DFT results

Rb6Cl2IBr3 (space group C2) by r²SCAN → formation energy -2.08 eV per atom
GaZn2 (space group P-3m1) by LDA (remark: doubtful: the k-mesh, or the interpolation on it, may be too coarse) → density of states within about 0.2 eV of the Fermi level 0.250 states/eV per atom
Al3GaSb3P (space group R3m) by PET-OMat-S (machine-learned potential) → volume 27.6 Å³ per atom
Zr4N2AsSb (space group P-6m2) by r²SCAN → density of states within about 0.2 eV of the Fermi level 0.345 states/eV per atom
AgYF4 (space group P4/mmm), on the lattice of LaAgF4 by TASK → median energy of the optical transitions 12.95 eV
SnZrTiWS8 (space group P-1) by r2SCAN+D3(BJ)-ATM → formation energy -1.12 eV per atom
Heusler TiCo2Mn by PBEsol+SOC → density of states within about 0.2 eV of the Fermi level 0.531 states/eV per atom, largest spin moment on one atom 3.097 μB, largest orbital moment on one atom, in size 0.044 μB
V3W2 (space group Fmmm), on the lattice of Ta2V3 by HSE06 → lowest optical phonon at the zone centre (negative if imaginary) 81.55 cm⁻¹
ZnSr2O3 (space group Immm) by PBEsol (remark: without LO-TO splitting) → highest zone-center phonon 527 cm⁻¹
V4AuC2P (space group P-6m2) by HSE06 → formation energy -0.66 eV per atom
TiSi4C5 (space group I-4) by LDA → electron effective mass 1.05 electron masses
InScSb2Te6 (space group Imm2) by SevenNet-l3i5 (machine-learned potential) (remark: without LO-TO splitting) → highest zone-center phonon 195 cm⁻¹
AlW3Mo4 (space group Pmmm), on the lattice of Ta4W3Al by HSE06 → computed band gap 0.00 eV
Au5AgFr2S4 (space group P-1) by r²SCAN → electron effective mass 0.37 electron masses
RhCs2ClBr5 (space group I4mm) by PBEsol → elastic constant C13 10.33 GPa, elastic constant C33 16.18 GPa, elastic constant C44 7.44 GPa, largest spin moment on one atom 0.487 μB, Poisson's ratio (Hill average) 0.308, longitudinal speed of sound in a polycrystal 2.024 km/s
D022 Al3Nb (space group I4/mmm), -2.4% biaxial strain in the (110) plane by optB88-vdW → volume 15.5 Å³ per atom